DFT results

- V<sub>3</sub>CSb in Cmcm, orthorhombic: r²SCAN main component V<sub>zz</sub> of the EFG tensor at C -0.26 ×10²¹ V/m², η of the EFG at C 0.31, main component V<sub>zz</sub> of the EFG tensor at Sb 18.1 ×10²¹ V/m², η of the EFG at Sb 0.46, absolute value of the nuclear quadrupole coupling constant of antimony 237 MHz, position of the highest-frequency peak in the antimony NQR spectrum 68.5 MHz
- C<sub>12</sub>H<sub>12</sub>Br<sub>6</sub>N<sub>6</sub>Re in P-1, triclinic: r2SCAN+rVV10 main component V<sub>zz</sub> of the EFG tensor at Re 8.69 ×10²¹ V/m², η of the EFG at Re 0.17, absolute value of the nuclear quadrupole coupling constant of rhenium 407 MHz, position of the highest-frequency peak in the rhenium NQR spectrum 122 MHz
- SnCa<sub>2</sub>O<sub>4</sub> in Pbam, orthorhombic: r²SCAN main component V<sub>zz</sub> of the EFG tensor at Ca -3.12 ×10²¹ V/m², η of the EFG at Ca 0.58, absolute value of the nuclear quadrupole coupling constant of calcium 3.08 MHz, position of the highest-frequency peak in the calcium NQR spectrum 0.636 MHz, main component V<sub>zz</sub> of the EFG tensor at Sn -13.1 ×10²¹ V/m², η of the EFG at Sn 0.77
- AmAcB<sub>12</sub> in P4/mmm, tetragonal: r²SCAN main component V<sub>zz</sub> of the EFG tensor at Ac -0.88 ×10²¹ V/m², η of the EFG at Ac 0.18
- In2SnSiP4 in Fmm2: r²SCAN main component V<sub>zz</sub> of the EFG tensor at Si 0.81 ×10²¹ V/m², η of the EFG at Si 0.97
- Ga<sub>4</sub>Sr<sub>2</sub>Ba in Immm, orthorhombic: r²SCAN main component V<sub>zz</sub> of the EFG tensor at Ba -4.24 ×10²¹ V/m², η of the EFG at Ba 0.60, absolute value of the nuclear quadrupole coupling constant of barium 24.2 MHz, position of the highest-frequency peak in the barium NQR spectrum 12.8 MHz, main component V<sub>zz</sub> of the EFG tensor at Sr 1.16 ×10²¹ V/m², η of the EFG at Sr 0.39
- CuSr<sub>2</sub>AsN in P2<sub>1</sub>/m, monoclinic: r²SCAN main component V<sub>zz</sub> of the EFG tensor at Cu -7.24 ×10²¹ V/m², η of the EFG at Cu 0.17, absolute value of the nuclear quadrupole coupling constant of copper 38.5 MHz, position of the highest-frequency peak in the copper NQR spectrum 19.4 MHz, main component V<sub>zz</sub> of the EFG tensor at As 13.9 ×10²¹ V/m², η of the EFG at As 0.66
- Ba2CaOsO6 in Fm-3m: r²SCAN main component V<sub>zz</sub> of the EFG tensor at Ba 0.00 ×10²¹ V/m², main component V<sub>zz</sub> of the EFG tensor at Ca 0.00 ×10²¹ V/m², main component V<sub>zz</sub> of the EFG tensor at Os 0.00 ×10²¹ V/m², main component V<sub>zz</sub> of the EFG tensor at O 3.60 ×10²¹ V/m², η of the EFG at O 0.00, absolute value of the nuclear quadrupole coupling constant of oxygen 2.23 MHz
- Ir<sub>2</sub>SrBaSi<sub>2</sub> in P4mm, tetragonal: r2SCAN+rVV10 main component V<sub>zz</sub> of the EFG tensor at Ba -10.4 ×10²¹ V/m², η of the EFG at Ba 0.00, absolute value of the nuclear quadrupole coupling constant of barium 59.2 MHz, position of the highest-frequency peak in the barium NQR spectrum 29.6 MHz, main component V<sub>zz</sub> of the EFG tensor at Sr -4.14 ×10²¹ V/m², η of the EFG at Sr 0.00
- Sn<sub>3</sub>Hf<sub>5</sub>O in P6<sub>3</sub>/mcm, hexagonal: r²SCAN main component V<sub>zz</sub> of the EFG tensor at Sn 12.6 ×10²¹ V/m², η of the EFG at Sn 0.99, main component V<sub>zz</sub> of the EFG tensor at O -0.29 ×10²¹ V/m², η of the EFG at O 0.00, absolute value of the nuclear quadrupole coupling constant of oxygen 0.178 MHz, position of the highest-frequency peak in the oxygen NQR spectrum 0.053 MHz
- ZnCu<sub>3</sub>La<sub>7</sub>SrO<sub>16</sub> in P1, triclinic: r²SCAN main component V<sub>zz</sub> of the EFG tensor at Sr -7.52 ×10²¹ V/m², η of the EFG at Sr 0.37, absolute value of the nuclear quadrupole coupling constant of strontium 55.5 MHz, position of the highest-frequency peak in the strontium NQR spectrum 9.14 MHz, main component V<sub>zz</sub> of the EFG tensor at Zn 7.62 ×10²¹ V/m², η of the EFG at Zn 0.02
- CuPd<sub>6</sub>Co in Fm-3m, cubic: r²SCAN main component V<sub>zz</sub> of the EFG tensor at Co 0.00 ×10²¹ V/m², main component V<sub>zz</sub> of the EFG tensor at Pd -1.09 ×10²¹ V/m², η of the EFG at Pd 0.73, absolute value of the nuclear quadrupole coupling constant of palladium 17.3 MHz, position of the highest-frequency peak in the palladium NQR spectrum 4.79 MHz, main component V<sub>zz</sub> of the EFG tensor at Cu 0.00 ×10²¹ V/m²
- Tl2ZnNiF6 in P4/mmm: r2SCAN+U main component V<sub>zz</sub> of the EFG tensor at Ni 0.31 ×10²¹ V/m², η of the EFG at Ni 0.00, absolute value of the nuclear quadrupole coupling constant of nickel 1.23 MHz, position of the highest-frequency peak in the nickel NQR spectrum 0.616 MHz
- Ni<sub>4</sub>CaSi<sub>2</sub> in P4<sub>2</sub>/mnm, tetragonal: r²SCAN main component V<sub>zz</sub> of the EFG tensor at Ca -1.07 ×10²¹ V/m², η of the EFG at Ca 0.01, absolute value of the nuclear quadrupole coupling constant of calcium 1.05 MHz, position of the highest-frequency peak in the calcium NQR spectrum 0.225 MHz, main component V<sub>zz</sub> of the EFG tensor at Ni -1.37 ×10²¹ V/m², η of the EFG at Ni 0.93
- NbLi<sub>2</sub>F<sub>6</sub> in P-31m, trigonal: r²SCAN main component V<sub>zz</sub> of the EFG tensor at Li -0.042 ×10²¹ V/m², η of the EFG at Li 0.73, absolute value of the nuclear quadrupole coupling constant of lithium 0.041 MHz, position of the highest-frequency peak in the lithium NQR spectrum 0.022 MHz, main component V<sub>zz</sub> of the EFG tensor at Nb 14.2 ×10²¹ V/m², η of the EFG at Nb 0.09
- RhSi3P3 in P1: r²SCAN main component V<sub>zz</sub> of the EFG tensor at Rh 6.17 ×10²¹ V/m², η of the EFG at Rh 0.61
- C<sub>17</sub>H<sub>13</sub>F<sub>4</sub>NO in P-1, triclinic: r2SCAN+rVV10 main component V<sub>zz</sub> of the EFG tensor at O 16.6 ×10²¹ V/m², η of the EFG at O 0.51, absolute value of the nuclear quadrupole coupling constant of oxygen 10.2 MHz, position of the highest-frequency peak in the oxygen NQR spectrum 2.94 MHz, main component V<sub>zz</sub> of the EFG tensor at N -7.14 ×10²¹ V/m², η of the EFG at N 0.33
- GaPd<sub>4</sub>Ca<sub>2</sub>Ge<sub>3</sub> in P-4m2, tetragonal: r²SCAN main component V<sub>zz</sub> of the EFG tensor at Ca 0.76 ×10²¹ V/m², η of the EFG at Ca 0.47, absolute value of the nuclear quadrupole coupling constant of calcium 0.752 MHz, position of the highest-frequency peak in the calcium NQR spectrum 0.158 MHz, main component V<sub>zz</sub> of the EFG tensor at Ga -4.30 ×10²¹ V/m², η of the EFG at Ga 0.00
- Al<sub>4</sub>AgIrY<sub>2</sub> in Amm2, orthorhombic: r²SCAN main component V<sub>zz</sub> of the EFG tensor at Ag 6.15 ×10²¹ V/m², η of the EFG at Ag 0.38
- SrNi5B2 in Immm: r²SCAN main component V<sub>zz</sub> of the EFG tensor at Sr 7.26 ×10²¹ V/m², η of the EFG at Sr 0.68, absolute value of the nuclear quadrupole coupling constant of strontium 53.5 MHz, position of the highest-frequency peak in the strontium NQR spectrum 8.58 MHz, main component V<sub>zz</sub> of the EFG tensor at B 0.21 ×10²¹ V/m², η of the EFG at B 0.52
- PaLiKTe<sub>3</sub> in Cmcm, orthorhombic: r2SCAN+rVV10 main component V<sub>zz</sub> of the EFG tensor at K 0.22 ×10²¹ V/m², η of the EFG at K 0.33, absolute value of the nuclear quadrupole coupling constant of potassium 0.325 MHz, position of the highest-frequency peak in the potassium NQR spectrum 0.165 MHz, main component V<sub>zz</sub> of the EFG tensor at Li -0.033 ×10²¹ V/m², η of the EFG at Li 0.56
- SmAsS in Pnma: r²SCAN main component V<sub>zz</sub> of the EFG tensor at As -30.8 ×10²¹ V/m², η of the EFG at As 0.21, absolute value of the nuclear quadrupole coupling constant of arsenic 231 MHz, position of the highest-frequency peak in the arsenic NQR spectrum 117 MHz, main component V<sub>zz</sub> of the EFG tensor at S -2.51 ×10²¹ V/m², η of the EFG at S 0.19
- C12H32Cl2MgN4O6 in P-1: r2SCAN+rVV10 main component V<sub>zz</sub> of the EFG tensor at Mg 0.54 ×10²¹ V/m², η of the EFG at Mg 0.86, absolute value of the nuclear quadrupole coupling constant of magnesium 2.59 MHz, position of the highest-frequency peak in the magnesium NQR spectrum 0.701 MHz, main component V<sub>zz</sub> of the EFG tensor at Cl -2.40 ×10²¹ V/m², η of the EFG at Cl 0.59
- SnGa<sub>2</sub>Ba<sub>8</sub> in C2/m, monoclinic: r²SCAN main component V<sub>zz</sub> of the EFG tensor at Ga -4.15 ×10²¹ V/m², η of the EFG at Ga 0.74, absolute value of the nuclear quadrupole coupling constant of gallium 17.2 MHz, position of the highest-frequency peak in the gallium NQR spectrum 9.34 MHz, main component V<sub>zz</sub> of the EFG tensor at Sn 8.24 ×10²¹ V/m², η of the EFG at Sn 0.92
- stannite-type ZnCu<sub>2</sub>GeS<sub>4</sub>: r²SCAN main component V<sub>zz</sub> of the EFG tensor at Cu -1.66 ×10²¹ V/m², η of the EFG at Cu 0.00, absolute value of the nuclear quadrupole coupling constant of copper 8.81 MHz, position of the highest-frequency peak in the copper NQR spectrum 4.41 MHz, main component V<sub>zz</sub> of the EFG tensor at Zn 2.18 ×10²¹ V/m², η of the EFG at Zn 0.00
- V2Al5Ge5 in Cmcm: r²SCAN main component V<sub>zz</sub> of the EFG tensor at V -3.92 ×10²¹ V/m², η of the EFG at V 0.52, absolute value of the nuclear quadrupole coupling constant of vanadium 4.92 MHz, position of the highest-frequency peak in the vanadium NQR spectrum 1.02 MHz
- ZrTiAg4 in P4/mmm: r²SCAN main component V<sub>zz</sub> of the EFG tensor at Zr 4.64 ×10²¹ V/m², η of the EFG at Zr 0.00, absolute value of the nuclear quadrupole coupling constant of zirconium 19.8 MHz, position of the highest-frequency peak in the zirconium NQR spectrum 5.93 MHz, main component V<sub>zz</sub> of the EFG tensor at Ti 2.78 ×10²¹ V/m², η of the EFG at Ti 0.00
- CuCa<sub>2</sub>LiN<sub>2</sub> in P4<sub>2</sub>/mnm, tetragonal: r²SCAN main component V<sub>zz</sub> of the EFG tensor at Li -0.68 ×10²¹ V/m², η of the EFG at Li 0.13, absolute value of the nuclear quadrupole coupling constant of lithium 0.657 MHz, position of the highest-frequency peak in the lithium NQR spectrum 0.329 MHz, main component V<sub>zz</sub> of the EFG tensor at Ca -2.47 ×10²¹ V/m², η of the EFG at Ca 0.00
- Ca4IrAg in C2/c: r²SCAN main component V<sub>zz</sub> of the EFG tensor at Ag 3.17 ×10²¹ V/m², η of the EFG at Ag 0.74
- Li4Gd3Si4 in Immm: r²SCAN main component V<sub>zz</sub> of the EFG tensor at Li 0.06 ×10²¹ V/m², η of the EFG at Li 0.35, absolute value of the nuclear quadrupole coupling constant of lithium 0.057 MHz, position of the highest-frequency peak in the lithium NQR spectrum 0.029 MHz
- AgZn2Ga8 in P-1: r²SCAN main component V<sub>zz</sub> of the EFG tensor at Ag -3.37 ×10²¹ V/m², η of the EFG at Ag 1, main component V<sub>zz</sub> of the EFG tensor at Zn -2.32 ×10²¹ V/m², η of the EFG at Zn 0.27, absolute value of the nuclear quadrupole coupling constant of zinc 6.84 MHz, position of the highest-frequency peak in the zinc NQR spectrum 2.02 MHz
- CuPd<sub>4</sub>Y<sub>5</sub> in P4/mmm, tetragonal: r²SCAN main component V<sub>zz</sub> of the EFG tensor at Cu 1.29 ×10²¹ V/m², η of the EFG at Cu 0.00, absolute value of the nuclear quadrupole coupling constant of copper 6.86 MHz, position of the highest-frequency peak in the copper NQR spectrum 3.43 MHz